At the GGA-PBE level, K₂Cu₂TiSe₄ (Cm) shows a magnetic moment of 0.00 Bohr magnetons per atom.

According to r²SCAN+rVV10, TeClF₅ (P-1) has a magnetic moment of 0.00 Bohr magnetons per atom.

At the GGA-PBE level, CePt (Cmcm) shows a magnetic moment of 0.29 Bohr magnetons per atom.

At the GGA-PBE level, EuRh₂Be₂ (I4/mmm) shows a magnetic moment of 1.35 Bohr magnetons per atom.

At the r2SCAN meta-GGA level, LaPt₂Al₂ (I4/mmm) shows a magnetic moment of 0.00 Bohr magnetons per atom.

At the r²SCAN+U level, RbMnF₆ (Fm-3m) shows a magnetic moment of 0.25 Bohr magnetons per atom.

At the r2SCAN meta-GGA level, CoO₂ (Pnnm) shows a magnetic moment of 0.33 Bohr magnetons per atom.

According to r²SCAN+rVV10, RbReCl4 (Cmcm) has a magnetic moment of 0.00 Bohr magnetons per atom.

According to r2SCAN meta-GGA, CoNiGa₂Ge (P3m1) has a magnetic moment of 0.00 Bohr magnetons per atom.

At the r²SCAN+U level, K3Ti2V2F13 (I4/mmm) shows a magnetic moment of 0.00 Bohr magnetons per atom.

According to r2SCAN meta-GGA, Cu₂Co(CN)₃ (Cmc2₁) has a magnetic moment of 0.00 Bohr magnetons per atom.

According to r²SCAN+U, CsFeMoBr₆ (C2) has a magnetic moment of 0.00 Bohr magnetons per atom.

According to r2SCAN meta-GGA, Rh₂HfGa (Fm-3m) has a magnetic moment of 0.10 Bohr magnetons per atom.

At the r2SCAN meta-GGA level, BeCN₂ (Cmm2) shows a magnetic moment of 0.00 Bohr magnetons per atom.

At the r2SCAN meta-GGA level, Sm3AgSiS7 (P63) (remark: 4f moments left out) shows a magnetic moment of 0.00 Bohr magnetons per atom.

According to r2SCAN meta-GGA, Ti2Cu2In (P4/mbm) has a magnetic moment of 0.00 Bohr magnetons per atom.

According to r2SCAN meta-GGA, Co₃Si₄O₁₂ (C2/m) has a magnetic moment of 0.00 Bohr magnetons per atom.

At the r2SCAN meta-GGA level, BAs (R3m) shows a magnetic moment of 0.00 Bohr magnetons per atom.

According to r2SCAN meta-GGA, RbMnCrS₂ (I-4m2) has a magnetic moment of 0.00 Bohr magnetons per atom.

At the r²SCAN0 level, Li2SiO3 (C2/m) shows a magnetic moment of 0.00 Bohr magnetons per atom.

According to r²SCAN+rVV10, CsPF6 (R-3m) has a magnetic moment of 0.00 Bohr magnetons per atom.

At the r2SCAN meta-GGA level, Li₂BeCO₄ (I-4) shows a magnetic moment of 0.00 Bohr magnetons per atom.

At the r2SCAN meta-GGA level, Ti₅CrSb₂ (P-4m2) shows a magnetic moment of 0.00 Bohr magnetons per atom.

According to r2SCAN meta-GGA, Cr₂MnFe₂B₂ (Cmmm) (remark: the magnetic order is undecided) has a magnetic moment of 0.00 Bohr magnetons per atom.

According to r²SCAN+rVV10, Cs4K2Ni2O7 (P-1) has a magnetic moment of 0.00 Bohr magnetons per atom.

According to r2SCAN meta-GGA, V-phase Ti₄Ni₄Si₇ has a magnetic moment of 0.00 Bohr magnetons per atom.

According to r²SCAN+U, CoCl3 (R-3) has a magnetic moment of 0.00 Bohr magnetons per atom.

According to HSEsol, orthorhombic Ag₂Se has a magnetic moment of 0.00 Bohr magnetons per atom.

At the r²SCAN+D4 level, SbCl₃F₂ (P6₃/mmc) shows a magnetic moment of 0.00 Bohr magnetons per atom.

At the r²SCAN+rVV10 level, Tl3SbSe3 (P213) shows a magnetic moment of 0.00 Bohr magnetons per atom.

At the r2SCAN meta-GGA level, Zr3Pt2 (P42/mnm) shows a magnetic moment of 0.00 Bohr magnetons per atom.

At the r2SCAN meta-GGA level, RbFeBrCl₂ (I4/mcm) shows a magnetic moment of 0.00 Bohr magnetons per atom.